trigonal PbCd2S2Se (space group P3m1, #156) / DFT-PBEsol / average electron effective mass: 0.24 m₀
monoclinic Cd4ZnHgTe6 (space group Pm, #6), +2.25% uniaxial deformation along [010] / DFT-r2SCAN / average electron effective mass: 0.07 m₀
orthorhombic CaBaHf2O6 (space group Amm2, #38), at the lattice parameters of CaPbHf2O6 / DFT-r2SCAN / average electron effective mass: 0.58 m₀
HfSiC2 (space group R3m) / TPSS (remark: doubtful) / average electron effective mass: 0.44 m₀
tetragonal Ca2TiSnO6 (space group P4mm, #99) / WC / average electron effective mass: 0.68 m₀
cubic lithium bismuthide, (001) in-plane biaxial strain of +2.4% / DFT-PBEsol (remark: doubtful: the gap is so narrow that the bands may be inverted) / average electron effective mass: 0.37 m₀
wurtzite aluminum arsenide (space group P6_3mc, #186) / DFT-r2SCAN (remark: doubtful) / average electron effective mass: 0.31 m₀; vs experimental value: AlAs (zinc blende, F-43m): electron mass = 0.71 m_e (density-of-states)
chalcopyrite-type LiPN2, (001) in-plane biaxial strain of -1.5% / DFT-PBE / average electron effective mass: 0.44 m₀
monoclinic Hf4S7Se (space group Pm, #6) / DFT (LDA) (remark: doubtful) / average electron effective mass: 0.50 m₀
orthorhombic HfWO5 (space group Pmn2_1, #31) / DFT-r2SCAN / average electron effective mass: 0.69 m₀
monoclinic BaSrTi2O6 (BST50) (space group Cm, #8), (010) in-plane biaxial strain of +1.6% / DFT-PBEsol / average electron effective mass: 0.91 m₀
M'-LuTaO4 (space group P2/c), +1.5% uniaxial strain along [010], other dimensions held / AM05 / average electron effective mass: 1.97 m₀
tetragonal Ga3PAs2 (space group I-4m2, #119) / DFT-PBEsol / average electron effective mass: 0.05 m₀
monoclinic YGa2AlAs4 (space group Pm, #6) / DFT-PBE (remark: doubtful: the gap is so narrow that the bands may be inverted) / average electron effective mass: 0.05 m₀
monoclinic K2MgHfO4 (space group C2/m, #12), -1% uniaxial deformation along [001] / DFT-PBEsol / average electron effective mass: 0.74 m₀
Pb2ZrTiO6 (space group P4/mmm) / DFT-PBE (remark: doubtful) / average electron effective mass: 0.79 m₀
monoclinic GeSi3O8 (space group C2/m, #12), at 6 GPa / PBE+D3(BJ) / average electron effective mass: 0.47 m₀
α-silver orthovanadate, (001) plane strained biaxially by +3%, remaining dimensions unchanged / DFT-r2SCAN (remark: doubtful) / average electron effective mass: 2.16 m₀
LaCuOS (space group P4/nmm) / PBE+U / average electron effective mass: 0.35 m₀
Bi2ScSbSe2Te4, two-dimensional crystal, in-plane εxx = εyy = +3% / DFT-PBE / average electron effective mass: 0.20 m₀
WMoTe4 (space group P-6m2) / DFT (LDA) / average electron effective mass: 0.46 m₀
monoclinic Cs6ZnSnSe6 (space group Cm, #8), at the lattice parameters of Cs6ZnSnS6 / DFT-PBE / average electron effective mass: 0.45 m₀
orthorhombic ZnSiO3 (zinc metasilicate) (space group Ibam, #72) / DFT (LDA) / average electron effective mass: 0.52 m₀
InGa3Al2N6 (space group Cm), +1.5% biaxial strain in the (001) plane / PBE+D3 / average electron effective mass: 0.17 m₀